Nb$_{4}$CN$_{3}$ (Pm-3m, cubic)
functional: PBE
remark: doubtful: the cell and its end members may not have kept one structure
energy relative to the composition-weighted average of NbC and NbN in their Fm-3m forms: -1.619 meV/atom

(11-20)-oriented ordered Mg$_{0.25}$Cd$_{0.5}$Zn$_{0.25}$S surface (P3m1, trigonal), 4.0 Å thick film
functional: PW91
VBM depth below vacuum: 6.40 eV

cubic strontium titanium oxide (Pm-3m, cubic), neutral Vac$_{O}$, vs. pure elements, 40 atoms/cell
functional: SevenNet-l3i5 (machine-learned potential)
ΔE$_{f}$: 4.97 eV

rhombohedral tungsten(IV) sulfide, freestanding sheet, 2 ML
functional: PBEsol+D3(BJ)-ATM+SOC
remark: doubtful
electron affinity χ: 4.00 eV

ordered MoS$_{0.25}$SeTe$_{0.75}$ (P3m1, trigonal), neutral Vac$_{S}$, 48 atoms/cell
functional: LDA
total spin moment m$_{s}$ of the cell: 0.000 μ_B
highest spin magnetic moment among all atomic sites: 0.000 μ_B

hafnium(IV) silicate (P2$_{1}$, monoclinic)
functional: PBEsol
cell length a: 7.924 Å
b: 7.953 Å
unit-cell parameter c: 7.926 Å
∠(a, c) of the conventional cell: 90.42 °

ZnCd3S4 (P-43m)
functional: PET-OMat-S (machine-learned potential)
arithmetic mean of the Voigt and Reuss shear moduli: 21.39 GPa
VRH-averaged elastic modulus E: 57.00 GPa
energy relative to the composition-weighted average of CdS and ZnS in their F-43m forms: 11.04 meV/atom
Voigt-Reuss-Hill Poisson ratio ν$_{VRH}$: 0.333
v$_{L}$ (polycrystal): 4.358 km/s
v$_{t}$ (polycrystal): 2.182 km/s

zirconium(IV) telluride (C2/m, monoclinic)
functional: PBE+D3(BJ)
cell length a: 6.713 Å
b: 3.875 Å
unit-cell parameter c: 6.545 Å
density: 6.758 g/cm^3
mean nearest-neighbor separation: 2.887 Å
average distance from Zr to its 6 nearest neighbors: 2.888 Å
measured: ZrTe2 (P-3m1): density 6.38 g/cm³

ordered Sn$_{0.1}$Ge$_{0.7}$Si$_{0.2}$ (Cm, monoclinic), P$_{Ge}$ (site 4 of 7), 1/21 substitution
functional: PBE
DOS near E$_{F}$ (about ±0.4 eV): 0.160 states/eV per atom

ordered Al$_{0.5}$Ga$_{0.5}$P (Cm, monoclinic)
functional: WC
harmonic average of the effective mass of holes over crystal directions: 0.268 m0

(11-20)-oriented SrGaAl$_{2}$As surface (P3m1, trigonal), 6.4 Å thick film
functional: r2SCAN
work function φ: 3.76 eV

AlInO3 (R3c)
functional: r2SCAN
harmonic average of the effective mass of holes over crystal directions: 2.822 m0